Calculated properties

With r²SCAN, we obtain for L12 TiPd3 a density of states within about 0.2 eV of the Fermi level of 0.511 states/eV per atom, a mean Fermi velocity of 2.264 10⁵ m/s, a shear modulus (Hill average) of 94.65 GPa, a Young's modulus (Hill average) of 245.0 GPa, an elastic constant C11 of 289.2 GPa and an elastic constant C12 of 153.2 GPa.

Calculations on Nd3FeSn (space group Pm-3m) (on the lattice of Sc3FeSn) with PBEsol yield a net moment of 1.92 μB/atom.

Calculations on La1 Pd4 Zn1 (space group Cmmm) with LDA yield a calculated band gap of 0.00 eV.

With HSE06, we obtain for RuCo7 (space group P-6m2) (remark: doubtful: the run may have ended in a false, metastable or unconverged electronic or spin state) a volume of 12.2 Å³/atom.

With r²SCAN, we obtain for Pb2Zn3HgTe6 (space group C2/m) a density of 7.838 g/cm³, a mean distance to the nearest neighbour of 2.906 Å, a lattice constant a of 18.59 Å, a lattice constant b of 4.301 Å, a lattice constant c of 8.658 Å and a β of the conventional cell of 105.2 °.

Calculations on ZrO2 (space group Pbcn) with HSE06+BSE yield a binding energy of the lowest direct exciton of 0.487 eV, an energy of the lowest bright exciton of 5.495 eV and a refractive index at 589 nm with excitons of 2.248. Experimentally, ZrO2 (phase not stated) has a refractive index of 2.1 (at 633 nm).

With PBEsol, we obtain for Ge2 Sc7 Te2 (space group Imm2) (ε_[001] = -0.75%, uniaxial) a volume of 21.6 Å³/atom.

With OFR2, we obtain for In1 Ni5 P1 (space group P4/mmm) a density of states within about 0.2 eV of the Fermi level of 0.231 states/eV per atom.